* an O vacancy with added N near the interface of amorphous Al2O3 on amorphous InGaZnO4, 1.6 Å into the amorphous InGaZnO4 from interface 2: HSE06 (remark: one site in one model; this method missed its lab check) isotropic 14N hyperfine parameter at the most spin-polarized atom in charge state 0 27.0 MHz
* V_O with NH added, near the amorphous SiO$_{2}$/amorphous InGaZnO$_{4}$ interface, distance from interface 1 into the amorphous InGaZnO$_{4}$: 6.4 Å: HSE06 (remark: one site in one model; the passivant doesn't stay bonded at the defect; this method missed its lab check) isotropic 14N hyperfine parameter at the most spin-polarized atom in charge state +4 19.1 MHz
* an O vacancy with added N near the interface of amorphous HfO2 on amorphous In3GaZn2O8, 6.4 Å into the amorphous In3GaZn2O8 from interface 1: HSE06 (remark: one site in one model; this method missed its lab check) isotropic 14N hyperfine parameter at the most spin-polarized atom in charge state +2 34.6 MHz
* Ga vacancy near the interface of Al2O3 on GaN(0001), 0.8 Å into the GaN from interface 1 (Ga-face (0001) GaN against Al$_{2}$O$_{3}$), site bonded to 3 N + 1 O: HSE06 (remark: one site in one model; the defect moves or rebonds away from this site; this method missed its lab check) isotropic 14N hyperfine parameter at the most spin-polarized atom in charge state +1 25.4 MHz
* an O vacancy with added N near the interface of amorphous HfO2 on amorphous InGaZn4O7, 6.7 Å into the amorphous InGaZn4O7 from interface 1: HSE06 (remark: one site in one model; this method missed its lab check) isotropic 14N hyperfine parameter at the most spin-polarized atom in charge state +3 16.9 MHz
* interstitial O in the Si$_{4}$O$_{5}$N$_{2}$/Si(001) interface region, 5.0 Å into the amorphous Si4O5N2 from interface 2, bonded to 1 N + 1 Si at charge 0, bonded to 2 Si at charge -2: HSE06 (remark: one site in one model; its depth differs with its charge; this method missed its lab check) isotropic 14N hyperfine parameter at the most spin-polarized atom in charge state -1 16.7 MHz